## heavily phosphorus-doped β-Ga₂O₃ (C2/m) with dopants occupying 8.33% of the gallium sites (3.2×10²¹ atoms/cm³), uncharged dopants in a regular array, each next to 4 oxygen atoms, r2SCAN lattice as before doping, mirror-only site symmetry, SOC ignored
HSE06 on r2SCAN geometries results
remark: not checked against measurements; another form is close in energy, and other methods may prefer it; one dopant per cell can't show mixed charge states
number of free carriers each dopant contributes to the host bands: 0.00

## Ta-substituted rutile GeO₂ (P42/mnm) ([Ta] = 1.5×10²¹ cm⁻³, 4.17% of Ge sites), periodically repeated neutral dopants, lattice constants fixed at the undoped r2SCAN values, no SOC
TASK on r2SCAN geometries results
remark: not checked against measurements; one dopant per cell can't show mixed charge states
number of free carriers each dopant contributes to the host bands: 0.00

## MgZnO2 (Pmc21) with Hf on 12.5% of the Mg sites (2.6×10²¹ cm⁻³), ordered alloy, periodic array of neutral dopants, at the undoped r2SCAN lattice, site symmetry m, no spin-orbit coupling
HSE06 on r2SCAN geometries results
remark: not checked against measurements; the host is distorted throughout the cell; one dopant per cell can't show mixed charge states
number of free carriers each dopant contributes to the host bands: 0.00

## diamond-structure Si (Fd-3m) in which Ti replaces 1.56% of the atoms (N_Ti = 7.7×10²⁰ cm⁻³), periodically repeated neutral dopants, lattice constants fixed at the undoped r2SCAN values, no SOC
TASK on r2SCAN geometries results
remark: not checked against measurements
number of free carriers each dopant contributes to the host bands: 0.00